Calculated properties

Compound  Space group  Case  Theory  Remark  Result
AgBSi  P6_3/mmc, No. 194  P = 2.5 GPa  PET-OMAD-S (machine-learned potential)  -  average volume per atom 14 A^3/atom
Al2GaInO6  R3, No. 146  -2% equibiaxial strain in (10-10)  PBE+D3(BJ)  doubtful  hole conductivity effective mass (directional harmonic mean) 1.796 m_e
ThSb2  P4/nmm  on the lattice of ThBi2  LDA  -  electronic density of states near the Fermi level (within about 0.2 eV) 0.466 states/eV per atom
InGaScAlSe6  R3  -  PBEsol  -  conduction-band effective mass 0.28 m_e
SnMgTe2  R-3m  -  PBEsol  -  D_calc 5.757 g/cm3; mean nearest-neighbour distance 3.023 angstrom; cell length a 4.339 angstrom; unit-cell edge length c 21.13 angstrom; average nearest-neighbor distance at the 6-coordinate Mg site 2.982 angstrom
GaInN4Sc2  Pmmm, No. 47  -  PET-OMAD-S (machine-learned potential)  -  average volume per atom 11 A^3/atom
GeHfO8Si2  P1, No. 1  -  LAK  doubtful: it includes the strain energy of another functional's geometry  ΔH_f -2.8 eV atom⁻¹
BiGa3GeTe7  P3m1, No. 156  -  r2SCAN  doubtful: the average over energy may be far from the value at the Fermi level itself, and can even change the other way  electronic density of states near the Fermi level (within about 0.4 eV) 0.287 states/eV per atom